{"formula": "PtS(112)/TaON(100) stack, coincidence cell 2", "xc": "r2SCAN+rVV10", "work of separation [J/m²]": 0.653, "closest atomic contact across the interface [Å]": 2.09, "interface dipole Δ [eV]": 0.826}
{"formula": "Co₂MnGe(111)/Pd₃P₂S₈(0001) stack", "xc": "r2SCAN+rVV10", "remark": "this method failed a lab check: work of separation", "work of separation [J/m²]": 2.34}
{"formula": "ZnTe(100)/BaSnO₃(100) stack, coincidence cell 3", "xc": "r2SCAN+rVV10", "work of separation [J/m²]": 1.11, "closest atomic contact across the interface [Å]": 2.07, "interface dipole Δ [eV]": 0.659}
{"formula": "Au(100)/LaSeF(10-10) stack", "xc": "r2SCAN+rVV10", "remark": "this method failed a lab check: work of separation", "work of separation [J/m²]": 0.396}